DFT results

[r2SCAN+rVV10] PbHg10TcSe4S8 (P1, no. 1): net magnetic moment μ = 0.12 μB per atom
[r2SCAN+rVV10] CuBi (Pmma, no. 51): net magnetic moment μ = 0.00 μB per atom
[r²SCAN] SrIr4Ge4 (P4/mmm, no. 123): net magnetic moment μ = 0.00 μB per atom
[r2SCAN+rVV10] RbK3AcBi3S8 (R32, no. 155): net magnetic moment μ = 0.00 μB per atom